Computed values

α-cristobalite SiO2(101) slab bearing 4.9 single silanols (≡Si-OH) per square nanometer of surface, band of the O-H stretch of weakly hydrogen-bonded OH bonded to Si (the 2nd highest in wavenumber of 3 such; 2 modes per cell) at the reacting site after the step O-H* + HfCp2Cl2 → O-Hf(C5H5)2Cl* + HCl, in-plane cell area of 1.6 nm² / r²SCAN+rVV10 (remark: such values missed their lab check in r2SCAN+rVV10; the product may have lower forms) / harmonic frequency ω of the band's lowest-frequency mode: 3722 1/cm / maximum harmonic wavenumber among the band's modes: 3740 1/cm